First-principles data

## GaAs [F-43m, cubic], ordered alloy with silicon at a site fraction x = 1/8 on the arsenic sublattice, neutral Ga8As7Si cell of symmetry F-43m, in shear on (111) along [11-2], other stresses relaxed
r2SCAN results
distance between the Ga-As neighbours that the load stretches most (at 17.5% shear strain): 2.503 Å
distance between the Ga-As neighbours that the load stretches most (at 21% shear strain): 2.512 Å
distance between the Ga-As neighbours that the load stretches most (at 24.5% shear strain): 2.523 Å
distance between the Ga-As neighbours that the load stretches most (at 28% shear strain): 2.536 Å
distance between the Ga-As neighbours that the load stretches most (at 31.5% shear strain): 2.551 Å
distance between the Ga-As neighbours that the load stretches most (at 35% shear strain): 2.571 Å